[r2SCAN+rVV10] unsupported (011) nanosheet comprising 3 cationic layers of orthorhombic Pca21-HfO₂, polar axis c, bare, faces named by its polarization as cut (remark: not checked against measurements; the film left that phase as it relaxed, and what it became depends on the search; the k-mesh can miss a band edge): ionization potential of the positively poled surface = 6.21 eV, ionization potential of the negatively polarized surface = 7.68 eV, E_ea (positively polarised face) = 1.82 eV, electron affinity of the negative polar surface = 3.29 eV, calculated band gap (counting any surface states) = 4.39 eV
[one-shot HSE06 on r2SCAN+rVV10 orbitals and geometries] unsupported (101) nanosheet comprising 8 cationic layers of orthorhombic Pca21-ZrO₂, polar axis c, with 4 H2O taken up on each face and 1 × (H⁺ taken off on the positive face and H⁺ added on the negative face) per 37 Å² cell (remark: not checked against measurements; some molecules are loosely bound and turn easily; sensitive to the arrangement of H; the k-mesh can miss a band edge): ionization potential of the positively poled surface = 6.97 eV, ionization potential of the negatively polarized surface = 5.67 eV, E_ea (positively polarised face) = 1.75 eV, electron affinity of the negative polar surface = 0.45 eV, calculated band gap (counting any surface states) = 5.22 eV